MgCoCl₄ (P2/m) was studied in r2SCAN+U+rVV10, where its heat of formation equals -1.60 eV per atom. Within r2SCAN+rVV10, Sc(NO3)2(OH)·3H2O (P-1) is found to have an occupation n_2p per O atom of 4.7 and a normalized first moment of the occupied O 2p projected density of states about the VBM of -3.00 eV. Within r²SCAN, Ti₂FePdPt₂Al₂ (P4̄m2) is found to have an average volume per atom of 14.5 Å3/atom. Zr₃Zn₃Al₂ (Cmcm) was studied in r²SCAN, where its ρλ along the worst axis equals 33.4 ×10⁻¹⁶ Ω m².